DFT results

When a surface Hf atom (bonded to 4 O and 2 F, and to N of the adsorbate; 1.1 Å below the adsorbate-free surface's top heavy atom) beside intact adsorbed NF3 on monoclinic HfO2 with a fluorinated (001) face carrying bridging fluorine at an areal density of 7.6 nm⁻² (surface coverage 0.95 nm⁻²) is calculated with r²SCAN ΔSCF on r²SCAN+rVV10 geometries (remark: its lab check passed, but had no case like this; one of several forms of this termination; the surface is metastable, as it has a lower form; at best metastable, as a reacted form is lower; less sure for a transition metal in a compound), the ΔBE(Hf 4f7/2) vs. the substrate peak is 0.15 eV, the ΔBE_initial(Hf 4f7/2) vs. substrate peak is -0.16 eV and the final-state (screening) contribution to the Hf 4f7/2 binding energy shift from the substrate line is 0.31 eV.